DFT results

[DFT (PBEsol)] Ir3 La1 Ni2 in P6/mmm, Fe substitutional on Ni, 1 in 12: substitution energy E_sub = 0.43 eV